Calculated properties

Within SevenNet-0 (machine-learned potential), a neutral La vacancy defect in orthorhombic AuBaLaTe3 [Cmcm] (supercell size: 36 atoms, reference: pure elements) is found to have an E_form of 4.54 eV.

Within PET-OMat-S (machine-learned potential), a neutral Sc vacancy defect (site 1 of 2) in orthorhombic In3N8Sc3Y2 [Cmm2] (supercell size: 32 atoms, reference: pure elements) is found to have an E_form of 8.02 eV.

Neutral antisite Te on the Zn sublattice (site 4 of 6) in trigonal S3Se2TeZn6 [P3m1] (supercell size: 36 atoms, reference: pure elements) was studied in r2SCAN meta-GGA, where its E_form equals 3.95 eV.

Within r2SCAN meta-GGA, a neutral Zn vacancy defect in trigonal CaGeZn [P31m] (supercell size: 27 atoms, reference: pure elements) is found to have an E_form of 1.18 eV.

Within HSE06 hybrid DFT, a neutral Cd interstitial in CsCdBr3 [P63/mmc] (30-atom cell, from the pure elements) (remark: doubtful: it includes the strain energy of another functional's geometry) is found to have an E_form of 1.71 eV.

A neutral Au self-interstitial in tetragonal Al7AuSr2 [P4mm] (supercell size: 40 atoms, reference: pure elements) was studied in OFR2 (remark: doubtful: it includes the strain energy of another functional's geometry), where its E_form equals 1.02 eV.

Within HSE06 hybrid DFT, neutral antisite Rh on the Bi sublattice (site 3 of 4) in tetragonal Bi8Rh3Y4 [P-4m2] (supercell size: 30 atoms, reference: pure elements) (remark: doubtful: it includes the strain energy of another functional's geometry) is found to have an E_form of 2.29 eV.

A neutral Se vacancy defect (site 1 of 2) in orthorhombic ordered ScSe0.75S0.25 [Cmmm] (supercell size: 32 atoms, reference: pure elements) was studied in r²SCAN+SOC (remark: doubtful: it includes the strain energy of another functional's geometry), where its E_form equals 4.07 eV.

Within r²SCAN+rVV10, neutral interstitial O in tetragonal AsMnNi14 [P4/mmm] (supercell size: 32 atoms, reference: pure elements) (remark: doubtful: it includes the strain energy of another functional's geometry) is found to have an E_form of 0.37 eV.

Within r2SCAN meta-GGA, a neutral Pd vacancy defect (4-fold site) in triclinic Pd5S2 [P-1] (S-rich environment, 28 atoms per supercell) is found to have an E_form of 0.01 eV.

A neutral Si vacancy defect (site 1 of 3) in monoclinic ordered Sn0.0625Ge0.75Si0.1875 [Pm] (supercell size: 32 atoms, reference: pure elements) was studied in PET-OMat-S (machine-learned potential), where its E_form equals 2.21 eV.

Within rSCAN, a neutral Ga vacancy defect (site 3 of 3) in rhombohedral ordered Ga0.375Al0.625P [R3m] (supercell size: 48 atoms, reference: pure elements) (remark: doubtful: it includes the strain energy of another functional's geometry) is found to have an E_form of 5.02 eV.

A neutral Br-on-Ag antisite (4-fold site) in CsAgBr2Cl [I4/mmm] (30-atom cell, from the pure elements) was studied in MS-PBEl (remark: doubtful: it includes the strain energy of another functional's geometry), where its E_form equals 1.71 eV.

Neutral antisite Ga on the Al sublattice (site 2 of 2) in monoclinic Al2As3Ga4P3 [Pm] (supercell size: 24 atoms, reference: pure elements) was studied in DFT-LDA (remark: doubtful: it includes the strain energy of another functional's geometry), where its E_form equals 0.40 eV.

A neutral Ru vacancy defect in cubic Pd7Ru [Fm-3m] (Ru-rich environment, 32 atoms per supercell) was studied in GGA-PBEsol (remark: doubtful), where its E_form equals 0.59 eV.

Within DFT-LDA, neutral interstitial Ne in trigonal BaO6OsTe [P312] (supercell size: 27 atoms, reference: pure elements) (remark: doubtful: it includes the strain energy of another functional's geometry) is found to have an E_form of 0.39 eV.

A neutral Br vacancy defect in trigonal BrCa2H3 [P-3m1] (supercell size: 54 atoms, reference: pure elements) was studied in r2SCAN meta-GGA, where its E_form equals 4.48 eV.

Within TPSS, neutral interstitial He in rhombohedral AtCa2Sb [R-3m] (supercell size: 28 atoms, reference: pure elements) (remark: doubtful: it includes the strain energy of another functional's geometry) is found to have an E_form of 0.61 eV.

Within r²SCAN+SOC, a neutral Pt vacancy defect in hexagonal Ga3PtZr2 [P6_3/mmc] (supercell size: 36 atoms, reference: pure elements) (remark: doubtful: it includes the strain energy of another functional's geometry) is found to have an E_form of 3.00 eV.

A neutral Mg vacancy (site 2 of 2) in Mg2HfSnO6 [R3] (40-atom cell, from the pure elements) was studied in r²SCAN+D3(BJ)-ATM, where its E_form equals 9.44 eV.

A neutral Zn vacancy (site 2 of 2) in Cd3Zn4Se7 [R3] (42-atom cell, from the pure elements) was studied in DFT-LDA (remark: doubtful: it includes the strain energy of another functional's geometry), where its E_form equals 3.32 eV.

Within MACE-MPA-0 (machine-learned potential), neutral antisite Zn on the Sc sublattice in tetragonal Pt2ScZn [I4/mmm] (supercell size: 32 atoms, reference: pure elements) is found to have an E_form of 1.77 eV.

Within DFT-LDA, a neutral Te vacancy defect (site 3 of 4) in orthorhombic Mo3Te8V [Pmm2] (supercell size: 24 atoms, reference: pure elements) (remark: doubtful: it includes the strain energy of another functional's geometry) is found to have an E_form of 2.28 eV.

A neutral O interstitial in In2GaP3 [Pmn21] (24-atom cell, from the pure elements) was studied in LAK (remark: doubtful: it includes the strain energy of another functional's geometry), where its E_form equals -1.47 eV.